crystal  space group  method  remark  energy of mixing from VRu8 and VCu8 in the I4/mmm structure [meV/atom]
VCu4Ru4  I4/mmm  MACE-MPA-0 (machine-learned potential)  doubtful: the cell and its end members may not have kept one structure  109.4